Computed values

Within rev-vdW-DF2//r2SCAN+rVV10, the etch step (*Ge)3Ge(OCH3) + HF(g) → (*Ge)2GeF(OCH3) + *GeH (HF breaking the Ge-Ge back bond) on Ge(111) with one H on each top Ge atom (in-plane supercell area: 1.25 nm2) (remark: not checked against measurements) is found to have an adsorption energy of the unreacted molecule (negative = exothermic) of -0.54 eV and an E(product) − E(separated reactants) of 0.38 eV.
The reaction O-H* + V(NMe2)4 → O-V(NMe2)3* + HNMe2 (first ligand exchange) on silanol-terminated SiO2(101) in the α-cristobalite structure, αOH = 4.9 OH/nm² (single silanols only) (1.63 nm² simulation cell) was studied in ωB97M-V//r2SCAN+rVV10 (remark: not checked against measurements), where its precursor-state adsorption energy before reaction (negative = bound) equals -0.93 eV, its E_rxn (separated products vs. separated reactants) equals -1.07 eV, its best-site reaction energy including product desorption, from separated reactants to separated products (best of the sites found) equals -1.32 eV, its reaction energy ΔE, separated reactants → adsorbed products (before desorption) equals -1.35 eV and its desorption energy of the gaseous product equals 0.28 eV.
The etch step (*N)SiF3 + PF3(g) → *N(PF2) + SiF4(g) (PF3 breaking the last Si-N back bond; once the site has reacted with 2 HF) on β-Si3N4(0001) with 6.0 NH2 and 6.0 NH per nm² (1.50 nm² cell) was studied in HSE06-D3(BJ)//r2SCAN+rVV10 with a ωB97M-V cluster correction (remark: not checked against measurements), where its adsorption energy of the pre-reaction complex (negative if exothermic) equals -0.34 eV, its energy of reaction for infinitely separated reactants and products equals 0.11 eV and its energy of the adsorbed products relative to the separated reactants equals -0.15 eV.
The reaction O-H* + InCp → O-In* + CpH (first ligand exchange) on hydroxylated α-Al2O3(0001), with 15.3 bridging OH per nm² (computational cell spanning 1.37 nm^2) was studied in HSE06-D3(BJ)//r2SCAN+rVV10 (remark: not checked against measurements), where its energy of adsorption of the unreacted species (exothermic taken as negative) equals -0.68 eV, its energy of reaction ΔEr (reactants and products both separated) equals 0.36 eV, its final-state energy with the by-product desorbed, referenced to the isolated reactants (best site found) equals -0.07 eV, its ΔE (separated reactants → adsorbed products, before desorption) equals -0.04 eV and its desorption energy of the gas-phase product equals 0.40 eV.
Within RPBE//r2SCAN+rVV10, the reaction PH2C(CH3)3(g) → PH2* + C(CH3)3* (dissociative adsorption; the two halves go to the two atoms of one dimer) at whichever two nearby dimer atoms give the lowest path (bare Si and bare Si) on adsorbate-free Si(001)-(2×1) (2.36 nm² simulation cell) (remark: not checked against measurements) is found to have a precursor-state adsorption energy before reaction (negative = bound) of -0.77 eV.